First-principles data

HISS run on interstitial H near SiO2 on Si-strained Si0.75Ge0.25(110), 1.3 Å into the amorphous SiO2 from interface 1, bonded to 1 O at charge +1, bonded to 1 Si at charge -1 (remark: one site in one model; a metastable level in HSE06; its rebonding leaves an atom further out short of a bond; the same calculation in HSE06 missed its lab check) finished: thermodynamic charge transition level ε(+1/0) referenced to the Si0.75Ge0.25 valence band maximum = 0.84 eV, thermodynamic charge transition level ε(0/-1) referenced to the Si0.75Ge0.25 valence band maximum = 0.55 eV